{"compound": "clean (110) surface of tungsten", "system": "reaction C3H7O* + H2O → iPrOH + OH* at a full inhibitor layer of isopropanol (bound by iPrOH → C3H7O* + ½ H2; 4.0 per nm²), A = 1.48 nm² per cell", "method": "RPBE//r2SCAN+rVV10", "remark": "r2SCAN+rVV10 missed its lab check on layers' densities and losses", "final-state energy with products adsorbed, relative to reactants at infinite separation [eV]": 0.08, "reaction energy including product desorption, relative to the separated reactants [eV]": -0.34, "ΔE, separated reactants → separated products, annealed surface [eV]": -0.48, "energy cost of desorbing the volatile by-product [eV]": -0.42}
{"compound": "bare TiN(100)", "system": "bis(ethylcyclopentadienyl)ruthenium adsorbed on a full inhibitor layer of diethyl disulfide (bound by Et2S2 → 2 C2H5S*; 2.8 per nm²), 1.78 nm² cell", "method": "rev-vdW-DF2//r2SCAN+rVV10", "remark": "not checked against measurements; its electronic state is in doubt", "E_ads of the molecule (negative = bound) [eV]": -0.55}
{"compound": "amorphous SiO2 film surface with an areal OH density of 4.1/nm²", "system": "reaction O-[C3H9Si]* + Y(MeCp)3 → O-Y(MeCp)2* + [C3H9Si]MeCp (Y(MeCp)3 = tris(methylcyclopentadienyl)yttrium) at a full inhibitor layer of (dimethylamino)trimethylsilane (bound by SiMe3(NMe2) + H* → SiC3H9* + C2H7N; 2.8 per nm²), less one molecule per cell,, A = 1.45 nm² per cell", "method": "r2SCAN+rVV10", "remark": "not checked against measurements; a higher saddle may lie on the way; from a constrained structure, not a true saddle; one patch of a glass that a learned potential made; the slab has a lower form", "transition-state energy relative to the separated reactants [eV]": 2.51, "activation energy from the adsorbed state [eV]": 3.44}
{"compound": "(001)-oriented monoclinic HfO2 with an aminated surface of 3.8 NH2 bridges and 3.8 OH bridges per nm²", "system": "reaction Mo(CO)6 → MoC6O6* (in which its C bonds to the surface's O), A = 1.06 nm² per cell", "method": "rev-vdW-DF2//r2SCAN+rVV10", "remark": "r2SCAN+rVV10 missed its lab check on barriers; the slab has a lower form", "activation energy from the adsorbed state [eV]": 0.61, "transition-state energy relative to the separated reactants [eV]": 0.19}
{"compound": "clean (0001) surface of ruthenium", "system": "reaction Ru(tmm)(CO)3 → Ru(tmm)(CO)2* + CO* (Ru(tmm)(CO)3 = tricarbonyl(trimethylenemethane)ruthenium) at a full inhibitor layer of 1-hexene (bound by BuCHCH2 → C6H11* + ½ H2; 4.4 per nm²), 1.57 nm² supercell, gas pressure 10 Pa", "method": "transition-state theory on r2SCAN+rVV10", "remark": "not checked against measurements; an unconfirmed saddle; the inhibitors move aside, over an unknown barrier; the product can fall back, so it assumes a further step that takes 1 s; the top may be a constrained point on the way into the layer; with estimated vibrations", "log10 of the net rate per site in s⁻¹ at 150 °C, for this reaction in the absence of competing ones": -10.9, "log10 of the net rate per site in s⁻¹ at 250 °C, for this reaction in the absence of competing ones": -11.6, "log10 of the net rate per site in s⁻¹ at 350 °C, for this reaction in the absence of competing ones": -12.0}
{"compound": "clean (111) surface of copper", "system": "TiI4 adsorbed on a full inhibitor layer of aniline (bound by aniline → C6H6N* + ½ H2; 5.4 per nm²), 1.48 nm² supercell, gas pressure 10 Pa", "method": "transition-state theory on rev-vdW-DF2//r2SCAN+rVV10", "remark": "not checked against measurements; with estimated vibrations", "log₁₀ of the equilibrium fractional surface coverage of the undissociated molecule at 400 °C, reactions excluded": -11.2}
{"compound": "amorphous Si3N4 with 4.3 NH2 and 4.3 NH per nm²", "system": "reaction [C9H21NO3Si]H* + Hf(NMe2)4 → [C9H21NO3Si]Hf(NMe2)3* + HNMe2 (Hf(NMe2)4 = tetrakis(dimethylamido)hafnium) at a full inhibitor layer of (3-aminopropyl)triethoxysilane (bound by APTES → SiC9H22NO3* + H*; 1.7 per nm²), less one molecule per cell,, 1.16 nm² cell, gas at 10 Pa", "method": "transition-state theory on optB88-vdW//r2SCAN+rVV10", "remark": "not checked against measurements; its edge-sharing tetrahedra may be unusually reactive; one patch of a glass that a learned potential made; the slab has a lower form; with estimated vibrations", "log10 of the surface reaction rate constant relative to the adsorbed state, k in s⁻¹, T = 250 °C": -1.6}
{"compound": "amorphous Al2O3 with 7.2 OH per nm²", "system": "MoO2Cl2 adsorbed on a full inhibitor layer of (dimethylamino)dimethyl(octyl)silane (bound by SiMe2(nOct)(NMe2) + H* → SiC10H23* + C2H7N; 2.7 per nm²), less one molecule per cell,, 1.11 nm² cell, gas at 10 Pa", "method": "transition-state theory on r2SCAN+rVV10", "remark": "not checked against measurements; it binds more strongly between the inhibitors; one patch of a glass that a learned potential made; rates may be too high at low temperature; the slab has a lower form; with estimated vibrations", "log₁₀ of the equilibrium fractional surface coverage of the undissociated molecule at 400 °C, reactions excluded": -9.5}